Computed values

Within r2SCAN meta-GGA, Bi on W's site in amorphous W64B20N16 (mean over sites) (remark: a learned potential made the glass) is found to have a Bader charge of Bi of 0.28 e, a Bader volume of Bi of 18.1 Å³, a magnetic moment of Bi of 0 μB and a distance from Bi to its nearest atom of 2.40 Å.